Calculations on the reaction HfCp(OMe)3 → Hf(OMe)3* + C5H5* (HfCp(OMe)3 = (cyclopentadienyl)trimethoxohafnium) on disordered RuO2 on Ru(0001) with an OH density of 3.8 nm⁻² (ruthenium native-oxide model) (1.57 nm² cell) with RPBE//r2SCAN+rVV10 (remark: r2SCAN+rVV10 missed its lab check on barriers; a lower path may exist; its electronic state is in doubt; one patch of a glass that a learned potential made) yield a transition-state energy referenced to the reactants at infinite separation of 2.80 eV.

Calculations on HfCl4 adsorbed on a full inhibitor layer of octylphosphonic acid (bound by OctPO3H2 + OH* → PC8H17O3* + H* + H2O; 5.0 per nm²), less one molecule per cell, on a-HfO2 (6.7 OH/nm²) (1.19 nm² cell) with HSE06-D3(BJ)//r2SCAN+rVV10 (remark: not checked against measurements; includes a rearrangement of the surface; one patch of a glass that a learned potential made; the reference layer relaxed to a lower form) yield an adsorption energy of the intact molecule, negative when bound of -1.76 eV.

With transition-state theory on optB88-vdW//r2SCAN+rVV10 (no better than guessing on published processes), we obtain for the initial uptake of HfCl4 with no inhibitor on H-Ge(100) (2×1, singly terminated dimer atoms) relative to a-SiO2 at a surface OH coverage of 4.1 nm⁻² (precursor at 10 Pa) (remark: r2SCAN+rVV10 missed its lab check on sticking probabilities; first steps on ideal surfaces, not a film's selectivity; one patch of a glass that a learned potential made; the limits are for a further step that takes 1 s or no time; the slab has a lower form; this approach missed its lab check on selectivity) a log10(uptake rate on H-terminated Ge / uptake rate on SiO2) at 150 °C (lower bound) of -13.9, a log10(uptake rate on H-terminated Ge / uptake rate on SiO2) at 250 °C (lower bound) of -11.9, a log10(uptake rate on H-terminated Ge / uptake rate on SiO2) at 350 °C (lower bound) of -10.5, an upper bound on log10 of the ratio of the uptake rate on H-terminated Ge to that on SiO2 at 150 °C of -10.8, an upper bound on log10 of the ratio of the uptake rate on H-terminated Ge to that on SiO2 at 250 °C of -9.5 and an upper bound on log10 of the ratio of the uptake rate on H-terminated Ge to that on SiO2 at 350 °C of -8.6.

With transition-state theory on optB88-vdW//r2SCAN+rVV10, we obtain for tricarbonyl(trimethylenemethane)ruthenium adsorbed on bare Cu(100) (1.01 nm² cell) (remark: not checked against measurements; the adsorbed molecule has a nearly broken bond) an Arrhenius activation energy Ea,des for desorption of the intact molecule, T = 250 °C of 1.37 eV, a 150 °C rate constant for desorption as the intact molecule, as log10(k/s⁻¹) of 1.0, a 250 °C rate constant for desorption as the intact molecule, as log10(k/s⁻¹) of 4.2, a 350 °C rate constant for desorption as the intact molecule, as log10(k/s⁻¹) of 6.3 and a 450 °C rate constant for desorption as the intact molecule, as log10(k/s⁻¹) of 7.8.